Simulation summary

Formula; Space group; Case; Method; Remark; Result
alpha-quartz SiO2; P3221; substitutional Zr on the Si site next to substitutional S on the O site, spin-polarized, total moment 0 μB at charge state +2 and 1 μB at charge state +1, not the lowest-energy structure but a metastable one at charge state +2; DD-r2SCAN; "it has rearranged away from the named sites; a lower electronic state was found; such values missed their lab check"; "vertical emission energy for radiative capture of an electron by the defect in charge state +2 4.36 eV; optical ionization energy (vertical) for hole detrapping from charge +2 6.22 eV"
3C-SiC; -; substitutional B on the C site, M_tot = 1 μ_B at q = 0, M_tot = 0 μ_B at q = -1; r²SCAN; such energies were too low in their lab check; "vertical emission energy for radiative capture of an electron by the defect in charge state 0 0.99 eV; optical ionization energy (vertical) for hole detrapping from charge 0 0.73 eV"
cubic In2O3; -; substitutional Ru on the In site, 6-coordinate In site, mean In–O bond length 2.18 Å, spin-only moments 3 μB (charge +2) and 2 μB (charge +1); HISS; "the host also self-traps holes; such values missed their lab check"; "vertical transition energy for radiative hole capture, initial charge state +1 0.71 eV; optical ionization energy (vertical) for hole detrapping from charge +2 2.36 eV"
hexagonal La2O3; P-3m1; C on La's site, net spin 1 μB at charge -2 and 2 μB at charge -3, in a metastable form at charge -3; r²SCAN; "it has rearranged away from the named sites; one charge is never the lowest (negative U); the same atoms are lower as another defect; the host also self-traps holes; such energies were too low in their lab check"; vertical transition energy for radiative hole capture, initial charge state -3 3.25 eV
cubic diamond (C); -; substitutional Pt, M_tot = 0 μ_B at q = +2, M_tot = 1 μ_B at q = +1; HISS; such values missed their lab check; "vertical emission energy for radiative capture of an electron by the defect in charge state +2 4.34 eV; vertical photoionisation energy for electron release from charge state +1 4.94 eV; vertical transition energy for radiative hole capture, initial charge state +1 1.08 eV; optical ionization energy (vertical) for hole detrapping from charge +2 1.68 eV"
monoclinic HfO2; P21/c; N on O's site next to Ta on Hf's site, on the O site with 3 Hf neighbours at a mean 2.08 Å, net spin 0 μB at charge +2 and 1 μB at charge +1; r²SCAN; "one charge is never the lowest (negative U); such energies were too low in their lab check"; vertical emission energy for radiative capture of an electron by the defect in charge state +2 0.36 eV
β-Ga2O3; C2/m; substitutional Os on the Ga site, 6-coordinate Ga site, mean Ga–O bond length 2.00 Å, spin-only moments 2 μB (charge +1) and 1 μB (charge 0); HISS; "the host also self-traps holes; such values missed their lab check"; "vertical transition energy for radiative hole capture, initial charge state 0 3.05 eV; optical ionization energy (vertical) for hole detrapping from charge +1 4.83 eV"
alpha-Al2O3; -; substitutional Te on the O site, M_tot = 1 μ_B at q = +1, M_tot = 0 μ_B at q = 0; HSE06; such energies were too low in their lab check; "vertical emission energy for radiative capture of an electron by the defect in charge state +1 3.03 eV; vertical photoionisation energy for electron release from charge state 0 5.72 eV; vertical transition energy for radiative hole capture, initial charge state 0 2.40 eV; optical ionization energy (vertical) for hole detrapping from charge +1 5.08 eV"
monoclinic ZrO2; P21/c; substitutional Cu on the Zr site, M_tot = 2 μ_B at q = +1, M_tot = 1 μ_B at q = 0; HSE06; "the same atoms are lower as another defect; such energies were too low in their lab check"; vertical emission energy for radiative capture of an electron by the defect in charge state +1 3.75 eV
ZrHfO4; Pc; substitutional C on the O site, O site, CN = 2 Hf + 2 Zr, ⟨d⟩ = 2.19 Å, M = 1 μB (q = +3) and 0 μB (q = +2); HISS; "it has rearranged away from the named sites; such values missed their lab check"; "vertical emission energy for radiative capture of an electron by the defect in charge state +3 1.72 eV; vertical photoionisation energy for electron release from charge state +2 4.15 eV"
alpha-CaF2; -; F interstitial, M_tot = 1 μ_B at q = 0, M_tot = 0 μ_B at q = -1; r²SCAN; such energies were too low in their lab check; "vertical emission energy for radiative capture of an electron by the defect in charge state 0 4.71 eV; optical ionization energy (vertical) for hole detrapping from charge 0 3.32 eV"
diamond cubic Si; Fd-3m; Te on Si's site next to Te on Si's site, net spin 1 μB at charge +1 and 0 μB at charge 0; HSE06; "depends on the cell's size; such energies were too low in their lab check"; "vertical emission energy for radiative capture of an electron by the defect in charge state +1 0.07 eV; vertical photoionisation energy for electron release from charge state 0 0.10 eV; vertical transition energy for radiative hole capture, initial charge state 0 1.04 eV; optical ionization energy (vertical) for hole detrapping from charge +1 1.07 eV"